Computed values

compound & space group & case & theory & remark & largest lasting magnetic moment of any d shell in the paramagnetic regime [μB] & maximum equal-time d-shell moment [μB] \\
\hline
β-HgS & F-43m, #216 & Mn_Hg center, on 1 of 16 sublattice sites & PBEsol+DMFT & - & 4.756 & 4.782 \\
Cr2MnTeO8 & Cmmm, #65 & neutral Te_Cr center, 24-site supercell & PBEsol+DMFT & not the ground state & 2.841 & 3.022 \\
Al2Cr3WC2 & P3m1, #156 & (11-20) surface, 4.3 Å slab & PBEsol+DMFT & - & 1.944 & 2.639 \\
CuNiPd & I4mm, #107 & - & PBEsol+DMFT & - & 0.516 & 1.026 \\
Co2RhFeN & P2/m, #10 & - & PBEsol+DMFT & - & 2.428 & 2.722 \\
MnZn3La2Ge4 & P-4m2, #115 & neutral H_i center, 30-site supercell & PBEsol+DMFT & - & 3.281 & 3.463 \\
Co9GdSi2 & I41/amd, #141 & - & PBEsol+DMFT & - & 0.453 & 1.480 \\
ZnFePO5 & P-1 & neutral Fe vacancy (site 2 of 2), 32-atom cell & PBEsol+DMFT & - & 3.888 & 3.992 \\